Calculated properties

* TaSiC₂ [P6₃mc], uniaxial strain ∥ [11̄00]: +1.5%: PBE lattice constant a 3.246 Å, lattice constant c 11.10 Å, density 7.716 g/cm³, mean distance to the nearest neighbour 1.972 Å, shortest distance from Si to its first shell of neighbours 1.942 Å, longest distance from Si to its first shell of neighbours 1.959 Å
* Rb2SeBr6 [Fm-3m]: r2SCAN shear modulus (Hill average) 7.59 GPa, Young's modulus (Hill average) 19.25 GPa, elastic constant C11 21.07 GPa, elastic constant C12 10.24 GPa, elastic constant C44 9.51 GPa
* MgSnN2 [P3m1]: PET-MAD-S 1.6 (machine-learned potential) volume 14.1 Å³ per atom
* TaNbSb2 [P1], Cm order: PBE (remark: doubtful: it includes the strain energy of another functional's geometry) energy relative to the Pc order 0.492 meV/atom
* Hf₄CN₃ [Cmmm], uniaxial strain ∥ [100]: +1.5%: PET-MAD-S 1.6 (machine-learned potential) energy relative to the unstrained cell 2.591 meV/atom, uniaxial stress, positive in tension 4.756 GPa
* ordered Mg₀.₅Zn₀.₅SiO₃ [R3]: PBE (remark: doubtful) hole mass (harmonic mean over directions) 2.453 m_e
* MoNbN2 [P-6m2], +3.38% shear strain between [0001] and [11-20]: PBEsol mean distance to the nearest neighbour 2.127 Å, shortest distance from N to its first shell of neighbours 2.110 Å, longest distance from N to its first shell of neighbours 2.212 Å
* ordered Cd₀.₅Zn₀.₅O [Pmc2₁], uniaxial strain ∥ [100]: +1%: PBE volume 14.6 Å³ per atom
* MgPbO₂ [P4/nmm], +1.6% [001] uniaxial strain, lateral dimensions fixed: HSE06@PBE computed smallest direct gap 2.855 eV
* Si₇Ge₃Sn₄ [Imm2], uniaxial strain ∥ [010]: +0.5%: r2SCAN lattice constant a 4.077 Å, lattice constant b 4.131 Å, lattice constant c 40.81 Å, density 4.297 g/cm³, mean distance to the nearest neighbour 2.476 Å, shortest distance from Ge to its first shell of neighbours 2.440 Å
* Ca₃Mn₂O₇ [Cmcm], (001)-plane biaxial strain: -3.6%: PBEsol largest spin moment on one atom 2.572 μB, mean in-plane stress, positive in tension -14.02 GPa
* Ta₂Nb₂CN₃ [P3m1]: PET-OMat-S (machine-learned potential) (remark: without LO-TO splitting) top optical phonon 703 cm⁻¹
* Mg7Mn5O12 [P3m1]: PBE+U largest spin moment on one atom 4.590 μB
* Al5In3P2As2Sb4 [Cm], +1.6% biaxial strain in the (010) plane: PBEsol lattice constant a 14.21 Å, lattice constant b 8.329 Å, lattice constant c 10.30 Å, density 4.433 g/cm³, mean distance to the nearest neighbour 2.534 Å, shortest distance from In to its first shell of neighbours 2.572 Å
* Ta3WC4 [C2/c], +1.6% uniaxial strain along [100]: LDA longest distance from Ta to its first shell of neighbours 2.234 Å, mean transverse strain -0.388 %
* NiAg [Pm3̄m]: rev-vdW-DF2 (remark: doubtful: it includes the strain energy of another functional's geometry) energy of formation 0.30 eV per atom
* HfPtS₄ [P2/m], +1.5% equibiaxial strain in (100), other strain components zero: HSE03 computed band gap 1.16 eV
* CoAu₂CuSn₄ [P2/m], uniaxial strain ∥ [001]: -0.75%: SevenNet-l3i5 (machine-learned potential) energy relative to the unstrained cell 0.181 meV/atom, uniaxial stress, positive in tension -0.381 GPa
* BiSb₃Se₃Te₃, ultrathin sheet, under an in-plane biaxial strain of +2.4%: PBE (remark: doubtful) electron affinity 4.65 eV
* AlNbO4 [P-421m]: PBEsol lattice constant a 4.702 Å, lattice constant c 5.722 Å, density 4.827 g/cm³, mean distance to the nearest neighbour 1.885 Å
* Zr₃P₂S₃ [P6̄2m], uniaxial strain ∥ [0001]: -1.5%: LAK density of states within about 0.2 eV of the Fermi level 0.141 states/eV per atom
* Co₅AgCu₂ [Pm]: PBE volume 12.1 Å³ per atom
* Al₂NP [R3m], uniaxial strain ∥ [11̄00]: -0.5%: PET-OMAD-S (machine-learned potential) energy relative to the unstrained cell 0.124 meV/atom, uniaxial stress, positive in tension -0.626 GPa
* BN [P6₃/mmc], (0001)-plane biaxial strain: +2%: r²SCAN+rVV10 lowest optical phonon at the zone centre (negative if imaginary) 27.86 cm⁻¹
* SnO [Pmn2₁]: MS2 hole mass (harmonic mean over directions) 0.831 m_e
* ordered MnSe₀.₅Te₀.₅ [P4̄m2]: PET-OMat-S (machine-learned potential) (remark: not the ground state) energy of formation -0.21 eV per atom
* Mg4CdO5 [R-3m]: MACE-MPA-0 (machine-learned potential) (remark: without LO-TO splitting) top optical phonon 574 cm⁻¹
* Na2Cr2B2O7 [P21/m]: r2SCAN largest spin moment on one atom 2.890 μB
* PbZnS₂ [I4/mcm]: PBE lattice constant a 7.243 Å, lattice constant c 6.555 Å, density 6.504 g/cm³, mean distance to the nearest neighbour 2.589 Å
* Ba₂NbSnO₆ [P4/mmm], under 15 GPa pressure: PBE change in volume -10.61 %
* ordered W₀.₅Mo₀.₅Te₂ [P3m1]: r²SCAN+rVV10 (remark: doubtful: it includes the strain energy of another functional's geometry) energy of formation -0.18 eV per atom
* LaBiTi₂O₆ [P4/mmm], under 8 GPa pressure: PBEsol change in volume -3.807 %